Simulation summary

- MgHg2CdSe4 (space group No. 121): r²SCAN+rVV10 band gap pressure coefficient 42.7 meV/GPa, calculated V(dE_g/dV) -2.25 eV, calculated volume deformation potential of the minimum direct band gap -2.25 eV, modulus of hydrostatic compression 52.6 GPa